r2SCAN+rVV10 predicts that Fd-3m Si(111) on F-43m BAs(110) has a work of separation per unit area of 1.84 J/m^2 and an interface dipole (ID) of -0.09 eV.

r2SCAN+rVV10 predicts that I41md NbAs(001) on F-43m GaN(110) (remark: this method failed a lab check: work of separation) has a work of separation per unit area of 1.18 J/m^2.

r2SCAN+rVV10 gives I41md NbAs(001) on P63/mmc Al5C3N(0001) (remark: this method failed a lab check: work of separation) a work of separation per unit area of 0.53 J/m^2.

r2SCAN+rVV10 predicts that F-43m BeSe(110) on P3121 GeO2(10-10) has a work of separation per unit area of 1.14 J/m^2, a shortest interatomic distance across the interface of 1.50 angstrom and an interface dipole (ID) of -0.11 eV.

r2SCAN+rVV10 predicts that a film of monoclinic Co$_{2}$Al$_{9}$(101) on wurtz-stannite Cu$_{2}$MgSiSe$_{4}$(110) (remark: this method failed a lab check: work of separation) has a work of separation per unit area of 0.93 J/m^2.

r2SCAN+rVV10 predicts that a film of rhombohedral NaRhO$_{2}$(0001) on 4H SiC(0001)A has a work of separation per unit area of 0.99 J/m^2, a shortest interatomic distance across the interface of 2.55 angstrom and an interface dipole (ID) of -3.22 eV.

r2SCAN+rVV10 predicts that a film of CsCl-type ErMg(100) on tetragonal NbAs(001) (remark: the work of separation and contact potential missed their lab checks) has a work of separation per unit area of 2.51 J/m^2 and a contact potential difference (CPD) of -1.37 eV.

r2SCAN+rVV10 predicts that a film of monoclinic CoGe(001) on marcasite-type NiSb$_{2}$(110) (remark: the work of separation and contact potential missed their lab checks) has a work of separation per unit area of 2.38 J/m^2 and a contact potential difference (CPD) of -0.54 eV.

r2SCAN+rVV10 gives a film of TiSi$_{2}$(111) [Fddd] on trigonal SiO$_{2}$(01$\bar{1}$1) (remark: this method failed a lab check: work of separation) a work of separation per unit area of 0.92 J/m^2.

r2SCAN+rVV10 gives a film of rhombohedral CuRhO$_{2}$(10$\bar{1}$4) on cubic BAs(110) a work of separation per unit area of 1.52 J/m^2 and an interface dipole (ID) of 0.69 eV.

r2SCAN+rVV10 predicts that a film of cubic LaPt$_{2}$(111) on tetragonal Mo$_{5}$Si$_{3}$(101) (remark: the work of separation and contact potential missed their lab checks) has a work of separation per unit area of 2.95 J/m^2 and a contact potential difference (CPD) of -1.39 eV.

r2SCAN+rVV10 predicts that Zn(0001) on Si$_{3}$N$_{4}$(10$\bar{1}$0) (α-silicon nitride type) (remark: this method failed its lab check) has an interface separation energy of 1.47 J/m^2, a W$_{adh}$ (upper limit 2 × metal surface energy) of 1.15 J/m^2 and a wetting angle of 0 °.

r2SCAN+rVV10 gives Cmcm ZrSi2(010) on P-3m1 Nd2O2Se(01-11) (remark: this method failed a lab check: work of separation) a work of separation per unit area of 1.11 J/m^2.

r2SCAN+rVV10 predicts that a film of orthorhombic GdScO$_{3}$(110) on orthorhombic Si$_{2}$N$_{2}$O(100) has a work of separation per unit area of 3.21 J/m^2 and an interface dipole (ID) of -2.20 eV.

r2SCAN+rVV10 predicts that a film of tetragonal CuInS$_{2}$(110) on orthorhombic YF$_{3}$(010) has a work of separation per unit area of 0.41 J/m^2 and an interface dipole (ID) of 0.54 eV.

r2SCAN+rVV10 predicts that I4/mcm BaTe2(101) on I41/a BaWO4(001) has a work of separation per unit area of 0.60 J/m^2 and an interface dipole (ID) of 0.15 eV.